Task: estimate the HSE06 on r2SCAN geometries result for a Zn atom (bonded to 5 O at 2.02 to 2.10 Å) in amorphous InGaZnO4 (cooled at 3 K/ps) (defect-free, quenched sample 3) (remark: such values missed their lab check; a learned potential made the glass).
Answer: C_Q(⁶⁷Zn) 14.3 MHz